We ran DFT (r2SCAN) on monoclinic YbWN3 [C2/c] and found that its electron mass (at 5° from a) is 14 m_e, its electron mass (along b) is 19 m_e and its electron mass (at 5° from the normal to the ab plane) is 42 m_e.
When C16H10F2N2 [P21/c] is calculated with r²SCAN+rVV10, the electron mass (at 9° from the normal to the bc plane) is 2.2 m_e, the electron mass (at 9° from c) is 2.5 m_e and the electron mass (along b) is 9.2 m_e.
We ran DFT (r2SCAN) on monoclinic zinc pyroarsenate [C2/c] and found that its electron mass (at 7° from [101]) is 0.33 m_e and its electron mass (across that direction) is 0.35 m_e.
We ran r²SCAN+rVV10 on Cs7Co4Se8 [C2/c] and found that its electron mass (along a) is 43 m_e and its electron mass (along b) is 46 m_e.
When rhombohedral Li2PbMnF6 [R3] is calculated with r²SCAN+U, the electron mass (in the ab plane) is 1.1 m_e and the electron mass (along c) is 0.56 m_e.
We ran DFT (r2SCAN) on monoclinic Tl3DySc2S6 [C2/m] and found that its electron mass (at 21° from [101]) is 0.83 m_e, its electron mass (at 12° from [10−1]) is 0.88 m_e and its electron mass (along b) is 1.0 m_e.
We ran r²SCAN+rVV10 on triclinic C12H5Cl5 [P-1] and found that its electron mass (at 5° from [1−1−1]) is 1.1 m_e, its electron mass (at 23° from a) is 4.6 m_e and its electron mass (at 26° from b) is 19 m_e.
When tetragonal Li4US5 [I4/m] is calculated with DFT (r2SCAN), the electron mass (along c) is 50 m_e.
We ran DFT (r2SCAN) on Ce2US6 [Immm] and found that its electron mass (along c) is 10 m_e, its electron mass (along a) is 18 m_e and its electron mass (along b) is 22 m_e.
We ran DFT (r2SCAN) on tetragonal Li2GaAlSe4 [I-4] and found that its electron mass (in the ab plane) is 0.34 m_e and its electron mass (along c) is 0.38 m_e.
We ran r²SCAN+U on monoclinic NaCrZr2F11 [C2/m] and found that its electron mass (at 11° from the normal to the ab plane) is 23 m_e and its electron mass (at 11° from a) is 27 m_e.
We ran DFT (r2SCAN) on triclinic Ca2PbCuF8 [P-1] and found that its electron mass (at 8° from [1−10]) is 9.8 m_e and its electron mass (at 6° from the normal to the ab plane) is 16 m_e.
We ran r²SCAN+rVV10 on tetragonal AgMg2GaSe4 [I-42m] and found that its electron mass (in the ab plane) is 0.18 m_e and its electron mass (along c) is 0.19 m_e.
When trigonal RbAg2FeV2O8 [P-3] is calculated with r²SCAN+U, the electron mass (in the ab plane) is 3.8 m_e and the electron mass (along c) is 32 m_e.
When monoclinic La3NTe3 [C2/m] is calculated with r²SCAN+rVV10, the electron mass (along [10−1]) is 0.61 m_e, the electron mass (at 7° from [101]) is 0.65 m_e and the electron mass (along b) is 1.1 m_e.
We ran DFT (r2SCAN) on BiNbO4 [Pnna] and found that its electron mass (along b) is 1.1 m_e, its electron mass (along a) is 1.6 m_e and its electron mass (along c) is 2.1 m_e.
We ran r²SCAN+U+rVV10 on Cr3TeI7 [P3m1] and found that its electron mass (in the ab plane) is 0.71 m_e and its electron mass (along c) is 1.1 m_e.
We ran DFT (r2SCAN) on monoclinic Ag3Sc(AsO4)2 [C2/m] and found that its electron mass (at 11° from c) is 0.35 m_e, its electron mass (at 11° from the normal to the bc plane) is 0.38 m_e and its electron mass (along b) is 0.49 m_e.
When monoclinic TlAlV2O8 [C2/m] is calculated with DFT (r2SCAN), the electron mass (at 3° from the normal to the ab plane) is 1.5 m_e, the electron mass (along b) is 3.1 m_e and the electron mass (at 3° from a) is 4.5 m_e.
When monoclinic K2Pu2O7 [C2/c] is calculated with DFT (r2SCAN), the electron mass (along c) is 1.6 m_e, the electron mass (normal to the bc plane) is 17 m_e and the electron mass (along b) is 29 m_e.
We ran DFT (r2SCAN) on monoclinic Mg2Nb2O7 [C2/m] and found that its electron mass (at 3° from the normal to the bc plane) is 1.4 m_e, its electron mass (at 3° from c) is 2.5 m_e and its electron mass (along b) is 5.3 m_e.
We ran r²SCAN+rVV10 on rhombohedral KMg2Cd2As3 [R-3m] and found that its electron mass (in the ab plane) is 0.067 m_e and its electron mass (along c) is 0.18 m_e.
We ran r²SCAN+U+rVV10 on trigonal RbScVBr6 [P-31c] and found that its electron mass (in the ab plane) is 22 m_e.
When rhombohedral SrPbAc2O6 [R3] is calculated with DFT (r2SCAN), the electron mass (in the ab plane) is 0.59 m_e and the electron mass (along c) is 0.54 m_e.